Calculations on a (11-20) slab of ordered In0.6Al0.4P0.8Sb0.2 (R3m) (d_slab = 8.3 Å) with mBEEF yield an E_vac − E_CBM of 4.03 eV.
Calculations on a (001) slab of Ge1 O4 U1 (I4_1/a) (d_slab = 5.5 Å) with PBEsol+SOC yield an E_vac − E_CBM of 4.24 eV.
With LDA, we obtain for a sheet of N2 O6 Pd1 (P2_1/c) (1 monolayer) an E_vac − E_CBM of 5.75 eV.
Calculations on a (110) slab of In2 N4 Sc1 Y1 (P4mm) (d_slab = 4.7 Å) with HSE06 yield an E_vac − E_CBM of 2.67 eV.
With PBEsol, we obtain for a (11-20) slab of ordered Ca2NCl0.5I0.5 (R-3m) (d_slab = 7.4 Å) an E_vac − E_CBM of 1.88 eV.
Calculations on a (100) slab of ordered CuIn0.5Al0.5Te2 (I-4) (d_slab = 15.2 Å) with HISS+SOC yield an E_vac − E_CBM of 3.45 eV.
With r2SCAN+D3(BJ), we obtain for a sheet of ordered In0.5Ga0.5S (P6_3mc) (3-layer stack) (remark: doubtful) an E_vac − E_CBM of 5.13 eV.
Calculations on a sheet of I3 Nb1 Te1 (P2/c) (2-layer stack) with vdW-DF3-opt1 yield an E_vac − E_CBM of 4.74 eV.
With r2SCAN+D3(BJ), we obtain for a (010) slab of Ca1 O3 Zr1 (Cmcm) (d_slab = 20.7 Å) an E_vac − E_CBM of 0.99 eV.
Calculations on a (100) slab of ordered Cd0.2Zn0.8O (I-4) (d_slab = 7.3 Å) with PBEsol yield an E_vac − E_CBM of 5.08 eV.
Calculations on a (0001) slab of Sc2 Te3 (R-3c) (d_slab = 9.9 Å) with SCAN+rVV10 yield an E_vac − E_CBM of 4.75 eV.
Calculations on a (010) slab of Pd1 Sr1 Te3 Zr1 (P2_1/m) (d_slab = 4.1 Å) with r2SCAN yield an E_vac − E_CBM of 3.97 eV.
With rVV10, we obtain for a sheet of I2 Nb1 S1 Se1 (P-1) (1 monolayer) an E_vac − E_CBM of 4.00 eV.
With r2SCAN, we obtain for a sheet of Cl2 Mo1 O2 an E_vac − E_CBM of 5.86 eV.
With HSE06, we obtain for the (001) surface of Pb2RuBiO6 (P21/c) (12.5 Å film) (remark: not the ground state) an E_vac − E_CBM of 3.83 eV.
Calculations on a sheet of Bi1 Br1 Se1 with PBEsol (remark: doubtful) yield an E_vac − E_CBM of 4.63 eV.
Calculations on a sheet of Br6 Sr1 Th1 (Pmma) (2-layer stack) with HLE17 yield an E_vac − E_CBM of 6.71 eV.
With PBEsol, we obtain for a (10-10) slab of hexagonal BaBr2 (d_slab = 7.3 Å) an E_vac − E_CBM of 2.59 eV.
Calculations on the (010) surface of InGa3N3As (Cm) (5.2 Å film) with PBEsol yield an E_vac − E_CBM of 4.74 eV.
With rVV10, we obtain for a sheet of Hf1 In2 Se3 (P2_1/m) (1 monolayer) an E_vac − E_CBM of 3.76 eV.
Calculations on the (010) surface of Cd3O2Cl2 (P21/c) (10.1 Å film) with HSE06 yield an E_vac − E_CBM of 4.35 eV.
Calculations on a (10-10) slab of Co1 F6 Sn1 (R-3) (d_slab = 7.6 Å) with PBEsol yield an E_vac − E_CBM of 6.38 eV.
With r2SCAN, we obtain for the (111) surface of vacancy-ordered double perovskite Cs2TeBr6 (Fm-3m) (18.8 Å film) an E_vac − E_CBM of 3.80 eV.
Calculations on a (11-20) slab of As2 B1 Ga1 (P3m1) (d_slab = 14.6 Å) with HSE06 yield an E_vac − E_CBM of 4.04 eV.